PdVTe4 in Cm by r2SCAN+rVV10 → electron occupation of the 5p subshell per tellurium atom 4.2, occupied Te 5p band center relative to the Fermi level -3.14 eV
TlMgAlCl6 in P312 by HSE06 → calculated smallest direct band-gap energy Eg,dir 5.42 eV, calculated band gap including spin-orbit coupling 4.92 eV, calculated direct gap Eg,dir with spin-orbit coupling included 4.92 eV
BaBiPuO6 in P-31c by r2SCAN → valence-band separation Ev1 − Ev2 within the VBM spin channel 0.00 eV
Ca6V2N6H in R-3 by r2SCAN → calculated smallest direct band-gap energy Eg,dir 0.26 eV
Hf6RhAs2 in P-62m by r2SCAN → DOS(EF) (with SOC) 0.54 per eV per atom
HfCoNiAl in F-43m by r2SCAN → CIELAB lightness 78, a* value -5, CIELAB b* 17, chroma in the CIE L*a*b* colour space 18
Y3Pd2Zn in P4/mmm by r2SCAN → CIELAB lightness 77, a* value 3, CIELAB b* 21, chroma in the CIE L*a*b* colour space 21
Rh3CuGa4 in I4/mmm by r2SCAN → ΔHf -0.53 eV/atom
LiAg2PuO4 in P2/m by r2SCAN → electron effective mass along a 3.0 m₀, effective mass of electrons along the crystallographic b axis 29 m₀
RbLiZnTe2 in I-4m2 by r2SCAN+rVV10 → mh* (ab plane) 0.69 m₀, hole eff. mass (c direction) 3.9 m₀
Na2AgP2O7 in C2/c by r2SCAN → NN P–O separation 1.50 Å, NN Ag–O separation 2.10 Å, NN Na–O separation 2.30 Å
LaRh2Cu2B in Cmm2 by r2SCAN → mean Bader charge on lanthanum atoms 1.51 e, mean Bader charge on rhodium atoms -0.58 e, mean Bader charge on copper atoms -0.13 e, mean Bader charge on boron atoms -0.09 e
RbTb2Ag3Te5 in Cmcm by r2SCAN+rVV10 → average volume of rubidium atoms by Bader partitioning 28.3 Å^3, average volume of silver atoms by Bader partitioning 22.6 Å^3, average volume of terbium atoms by Bader partitioning 18.2 Å^3, average volume of tellurium atoms by Bader partitioning 39.8 Å^3
ordered Mg0.25Zn0.75Pt in I4/mmm by r2SCAN → volume 14.4 Å³ per atom
LiBiCdF6 in P-31c by r2SCAN → NN Li–F separation 2.04 Å, NN Cd–F separation 2.22 Å, NN Bi–F separation 2.28 Å
CdIr2Se4 in Fd-3m by r2SCAN → average volume of cadmium atoms by Bader partitioning 23.2 Å^3, average volume of iridium atoms by Bader partitioning 18.0 Å^3, average volume of selenium atoms by Bader partitioning 23.8 Å^3
BaNiFeF7 in Cc by r2SCAN+U → mean Bader charge on barium atoms 1.77 e, mean Bader charge on nickel atoms 1.49 e, mean Bader charge on iron atoms 2.13 e, mean Bader charge on fluorine atoms -0.77 e
Zr4FeZn3 in P4/mmm by r2SCAN → Fermi-level DOS projected onto Zr 4d orbitals (per eV per Zr atom) 0.64, Fermi-level DOS projected onto Fe 3d orbitals (per eV per Fe atom) 0.52, Fermi-level DOS projected onto Zn 3d orbitals (per eV per Zn atom) 0.009
jeppeite (K2Ti6O13) by r2SCAN with spin–orbit coupling → valence-band spin splitting 0.00 meV, VB spin-splitting coefficient α 0.00 eV Å, CB spin splitting 0.00 meV, conduction band spin splitting parameter αc 0.00 eV Å
Ni3Zn2Al8 in Cmmm by r2SCAN → bare intraband plasma frequency ħω_p 5.62 eV, smallest principal Drude plasma energy ħω_p 5.23 eV, energy of the lowest plasmon mode 16.20 eV, solar energy absorption of an opaque layer 37 %, daylight transmission at 10 nm thickness 21 %, hyperbolic spectral bandwidth Δ(ħω) 0.00 eV
LuHCl2 in P63/mmc by r2SCAN with spin–orbit coupling → valence-band spin splitting 0.00 meV, VB spin-splitting coefficient α 0.00 eV Å, CB spin splitting 0.00 meV, conduction band spin splitting parameter αc 0.00 eV Å
HgPdTeO6 in P-31c by r2SCAN → electron effective mass in the ab plane 0.47 m₀, effective mass of electrons along the crystallographic c axis 0.45 m₀
ordered Ca3Mg1.5Zn0.5 in P2_1/m by r2SCAN → g(EF) 0.78 per eV per atom
La5Y2Sc in Pbam by r2SCAN → NN La–Y separation 3.57 Å, NN La–Sc separation 3.61 Å